DFT results

free-standing (100) slab of tetragonal (P42/nmc) ZrO2 with 3 cation layers, indices defined for lattice constants 3.6, 3.6, 5.2 Å, nothing adsorbed
functional: r2SCAN on r2SCAN+rVV10 geometries
remark: not checked against measurements
energy of the parent bulk crystal relative to the bulk monoclinic (P21/c) phase: 79.8 meV per cation

gas-phase oxidative addition Mo(CH2CHCH2)Cp(CO) + SiH2Cl2 → Mo(CH2CHCH2)(SiH2Cl)CpCl(CO)
functional: ωB97X-D3(BJ)
net atomic charge of Mo in the product from Hirshfeld population analysis: 0.39 e

gas-phase ion-pair formation e⁻ + EtNH2 → NHEt⁺ (rearranged) + H⁻ + e⁻, parent molecule: ethylamine
functional: CCSD(T)//ωB97X-D3(BJ)
remark: not checked against measurements
thermochemical onset at 0 K: 8.84 eV

Ge, Cl_i, ground-state configuration along the migration path
functional: r²SCAN
remark: a rival form or path lies close; this method missed its lab check
P_min (q = +1, EF at VBM), lowest principal value of the elastic dipole tensor Pij (P > 0 for expansion): 5.9 eV
elastic dipole tensor, middle principal component, q = +1, EF at VBM, positive if the defect expands the lattice: 7.0 eV
highest principal component of the elastic dipole tensor, P_max (charge state +1, Fermi level at the valence band maximum, positive for expansion of the host): 25.3 eV

Li + Co system (two neutral atoms in free space), lowest state found, classical two-body scattering using the repulsive portion of V(R), COM collision energy
functional: scalar-relativistic PBE0
remark: not checked against measurements
momentum transfer cross-section σmt at a collision energy of 100 eV: 1.42 Å²
momentum transfer cross-section σmt at a collision energy of 300 eV: 0.724 Å²
momentum transfer cross-section σmt at a collision energy of 1000 eV: 0.298 Å²
momentum transfer cross-section σmt at a collision energy of 3000 eV: 0.115 Å²

atomic N adlayer on Ru(10-11), 0.93 nm² of surface per periodic cell
functional: optB88-vdW//rev-vdW-DF2
remark: the surface itself rearranges
mean formation energy per adsorbate at 15.1 per nm², against N2(g): 0.10 eV
mean formation energy per adsorbate at 16.2 per nm², against N2(g): 0.21 eV

Br2 on unpassivated CoSi2(111), Si-Co-Si trilayer-terminated, coverage 0.91 per nm², reacted: split into 2 × Br (on Co and Si), 1 Br-Br bond opened
functional: rev-vdW-DF2
remark: not checked against measurements
ΔE_ads, reactive, from the gas phase (exothermic < 0): -3.33 eV

non-crystalline SiO2 with 4.1 surface OH groups per square nanometer, reaction Ru(chd)(CO)3 → Ru(chd)(CO)2* + CO (Ru(chd)(CO)3 = tricarbonyl(1,3-cyclohexadiene)ruthenium) at a full inhibitor layer of (dimethylamino)trimethylsilane (bound by SiMe3(NMe2) + H* → SiC3H9* + C2H7N; 2.8 per nm²), less one molecule per cell,, 1.45 nm² surface unit cell, gas-phase pressure of 10 Pa
functional: transition-state theory on HSE06-D3(BJ)//r2SCAN+rVV10
remark: not checked against measurements; one patch of a glass that a learned potential made; the slab has a lower form; with estimated vibrations
Arrhenius activation energy for reaction from the adsorbed state (250 °C): 1.69 eV
log10[k(250 °C)/s⁻¹] for the adsorbed precursor state reacting: -2.3
log10 of the probability of reaction per gas-surface collision at 250 °C: -14.5

an adlayer of CN on Ni-terminated δ-Ni2Si(100) (axes b < a < c), 1.05 nm² cell
functional: optB88-vdW//rev-vdW-DF2
remark: not checked against measurements
adsorbate formation energy, averaged over all adsorbates at 6.7/nm², with respect to CH4(g), NH3(g) and H2(g): 2.50 eV
adsorbate formation energy, averaged over all adsorbates at 7.6/nm², with respect to CH4(g), NH3(g) and H2(g): 2.54 eV

NO* adlayer on C49-TiSi2(021) (Si termination, a < c < b), 1.36 nm² of surface per periodic cell
functional: RPBE//rev-vdW-DF2
remark: not checked against measurements; at best metastable in rev-vdW-DF2
average binding energy per adsorbate at 3.7 per nm², with negative meaning bound: -1.67 eV

a-In-Ga-O (cation ratio In:Ga = 3:1), In atom (bonded to 5 O at 2.03 to 2.31 Å), defect-free quenched configuration #2
functional: LAK on r2SCAN geometries
remark: such values missed their lab check, which had only other elements; a learned potential made the glass
QCC C_Q for In-115: 215 MHz

solid Rh(C15H27Si)(C6H10) (C15H27Si has SMILES Cc1c(C)c([Si](C)(C)C(C)(C)C)[c-](C)c1C, C6H10 has SMILES C=C(C)C(=C)C), molecular crystal, sp. gr. P-1, Z(primitive) = 2
functional: PBE0-D4//rev-vdW-DF2
remark: the same calculation in rev-vdW-DF2 missed its lab check on differences between like compounds
electronic sublimation energy (no vibrational corrections): 107.2 kJ mol⁻¹
enthalpy of sublimation at 298 K, estimated as the static sublimation energy minus 2RT: 102.2 kJ mol⁻¹
static sublimation energy (D4 dispersion term only): 126.6 kJ mol⁻¹